Calculated properties

formula	space group	theory	wavelength (dip in reflectance) [nm]	reflectance (dip in reflectance) [%]
YCuAgAl	F-43m	DFT-r2SCAN	630	47
YAlSi	I41md	DFT-r2SCAN	430	41
BaSrAu3	Cmcm	DFT-r2SCAN	490	36
BaAg2BiP	P4/nmm	r2SCAN+rVV10	660	31
TiPdCu	Pnma	DFT-r2SCAN	430	47
Sc2AuGa2	P4/mbm	DFT-r2SCAN	580	46
Tl3Se2S	Immm	r2SCAN+rVV10	740	26
CaMgZnGa2	I-4m2	DFT-r2SCAN	410	44
AcHI	R-3m	r2SCAN+rVV10	410	8
ThSiSe	I4/mmm	DFT-r2SCAN	650	31
V2CuZn	Pmma	DFT-r2SCAN	580	52
Mg3RhCu2	P-3m1	DFT-r2SCAN	620	58
La6Mg23	Fm-3m	DFT-r2SCAN	480	60
Ti4IrZn	C2/m	DFT-r2SCAN	400	47
CoPdSb	P4/nmm	DFT-r2SCAN	470	42
La6CO2N3	C2/m	DFT-r2SCAN	650	16